interstitial O atom close to the interface between SiO₂ and Si(001) (model no. 3), 0.1 Å into the Si from interface 1, bonded to 2 Si at charge 0, bonded to 2 Si at charge -2 by HISS (remark: one site in one model; its rebonding leaves an atom further out short of a bond; the same calculation in HSE06 missed its lab check) => effective correlation energy U (negative for negative-U behavior), charge state -1 -2.79 eV
Si vacancy near the SiO₂ interface on both polar faces of 4H-SiC (model 4), 6.4 Å into the 4H-SiC from interface 2, the C face, (000-1), of 4H-SiC against SiO2, at a site bonded to 4 C by DFT (r2SCAN) (remark: one site in one model; the same calculation in HSE06 missed its lab check) => effective correlation energy U (negative for negative-U behavior), charge state -2 0.37 eV, effective correlation energy U (negative for negative-U behavior), charge state -3 0.47 eV